First-principles data

compound  symmetry  functional  computed band gap [eV]
Co4Pd6Pt4Be intermetallic  I4/mmm  r²SCAN  0.00